Computed values

ScZnSi (P-6m2), Ti substituting for Sc, 16.7% Ti; DFT (PBE); density of electronic states g(E) within roughly 0.4 eV on either side of the Fermi level: 0.411 states/eV per atom
MgMn (Pm-3m, cubic), Cu replacing Mn (Cu_Mn), site fraction 1/16; r2SCAN meta-GGA; density of electronic states g(E) within roughly 0.4 eV on either side of the Fermi level: 0.386 states/eV per atom; spin polarisation in the vicinity of the Fermi level: 3.29 %; M_tot per cell: 4.319 μ_B; highest spin magnetic moment among all atomic sites: 4.115 μ_B
GeSi5C5Sn (P3m1, trigonal), neutral antisite Ge on the C sublattice (Ge_C) (site 2 of 5), 36 atoms/cell; DFT (PBE); density of electronic states g(E) within roughly 0.4 eV on either side of the Fermi level: 0.153 states/eV per atom
AgAl (R-3m, rhombohedral), neutral antisite Ag on the Al sublattice (Ag_Al), 32 atoms/cell; DFT (PBEsol); density of electronic states g(E) within roughly 0.4 eV on either side of the Fermi level: 0.322 states/eV per atom
YMo4N5 (P4/mmm), neutral N vacancy (4-fold site), 30-atom cell; DFT (PBE); density of electronic states g(E) within roughly 0.4 eV on either side of the Fermi level: 0.626 states/eV per atom
Sn2GeSi5 (R3m); DFT (PBE); density of electronic states g(E) within roughly 0.4 eV on either side of the Fermi level: 0.065 states/eV per atom; modulus of rigidity (Hill average): 46.35 GPa; Young's modulus (Voigt–Reuss–Hill average): 112.1 GPa; elastic constant C11: 129.6 GPa; elastic constant C12: 33.13 GPa; elastic constant C13: 27.00 GPa
FeNiB2 (Pmn21); r²SCAN+rVV10; density of electronic states g(E) within roughly 0.4 eV on either side of the Fermi level: 0.417 states/eV per atom
TaWMo2S8 (P3m1), neutral Ta-on-Mo antisite (site 1 of 2), 36-atom cell; optB88-vdW; density of electronic states g(E) within roughly 0.4 eV on either side of the Fermi level: 0.288 states/eV per atom
V4C3N (Pm-3m); DFT-LDA; density of electronic states g(E) within roughly 0.4 eV on either side of the Fermi level: 0.605 states/eV per atom
C54 TiSi2 (Fddd), under +2.4% of biaxial strain in the (001) plane; DFT (PBE); density of electronic states g(E) within roughly 0.4 eV on either side of the Fermi level: 0.361 states/eV per atom
MoNiSi (F-43m), Pd substituting for Ni, 1 in 8; RPBE; density of electronic states g(E) within roughly 0.4 eV on either side of the Fermi level: 0.936 states/eV per atom; M_tot per cell: 0.018 μ_B; highest spin magnetic moment among all atomic sites: 0.002 μ_B
Ca2Si3B (R32, rhombohedral); DFT (PBE); density of electronic states g(E) within roughly 0.4 eV on either side of the Fermi level: 0.281 states/eV per atom
Ti4CN3 (P4/mmm, tetragonal), neutral N-site vacancy (V_N) (site 2 of 2), 32 atoms/cell; DFT (PBE); density of electronic states g(E) within roughly 0.4 eV on either side of the Fermi level: 0.386 states/eV per atom
Si2CGe (Pmm2, orthorhombic); r2SCAN meta-GGA; density of electronic states g(E) within roughly 0.4 eV on either side of the Fermi level: 0.074 states/eV per atom
NbWTe2S2, two-dimensional crystal; DFT (PBE) (remark: doubtful); density of electronic states g(E) within roughly 0.4 eV on either side of the Fermi level: 0.515 states/eV per atom
Y2C2IBr, Se replacing Br (Se_Br) in a sheet, site fraction 1/4; DFT-LDA; density of electronic states g(E) within roughly 0.4 eV on either side of the Fermi level: 0.243 states/eV per atom